DFT results

- CaVO₃ (C2/m, no. 12), (111̄) surface plane, outermost layer a half-occupied layer of CaO, subsurface O: DFT (r2SCAN) averaged surface energy E_surf 1.27 J m⁻², mean direction-averaged surface stress (tensile positive) -2.0 N/m
- AuInCr₄S₈ (F4̄3m, no. 216), (100) surface plane, outermost layer a half-occupied layer of Au, subsurface 2 S, from the bulk band edges: hybrid DFT (HSE06) conduction band minimum below the vacuum level 5.08 eV
- kilchoanite (Ca₃Si₂O₇), neutral Si vacancy defect, site 8c at 0.1 0.06 0.42, Si-rich: DFT (r2SCAN) defect formation energy 12.02 eV
- InRuF₆ (C2/m, no. 12): hybrid DFT (HSE06) calculated Eg (monolayer) 2.88 eV
- BaMnSb₂ (I4/mmm, no. 139), (105) surface plane, outermost layer Sb, subsurface Mn: r2SCAN+rVV10 work function Φ 3.77 eV
- Pb₅Zr₄TiO₁₅ (Cm, no. 8), Zr on the Ti site: hybrid DFT (HSE06) acceptor ionization energy (0/-1) 3.74 eV, (0/-1) thermodynamic transition level below the conduction band edge 0.26 eV
- Sr₂Pt₂Ge (Fdd2, no. 43), (010) surface plane, outermost layer Sr, subsurface 2 Pt: DFT (r2SCAN) work function Φ 2.16 eV
- Ca₉CdO₁₀ (C2/m, no. 12), Li at the Ca position, site 2a at 0 0 0, in the growth that favours it most: r2SCAN with HSE06 band edges (remark: further charges may be stable) midgap formation energy -0.01 eV
- GdZnIn (P6₃/mmc, no. 194), (101̄0) surface plane, outermost layer ZnIn, subsurface 2 Gd: DFT (r2SCAN) surface energy σ 1.35 J m⁻²
- Ba₂Pd₅In₄ (Fmmm, no. 69), (111) surface plane, outermost layer a half-occupied layer of Pd, subsurface Ba: DFT (r2SCAN) direction-averaged surface stress (tensile positive) 0.9 N/m
- Bi1.5V0.5Te3 (R-3m), random alloy: r2SCAN+rVV10 average nearest-neighbor distance d(Bi–Te) 3.14 angstrom, average nearest-neighbor distance d(V–Te) 2.84 angstrom
- Ag₂ZnSnS₄ (I4̄2m, no. 121), (101) surface plane, outermost layer a half-occupied layer of Zn, subsurface S, from the bulk band edges: hybrid DFT (HSE06) conduction band minimum below the vacuum level 4.80 eV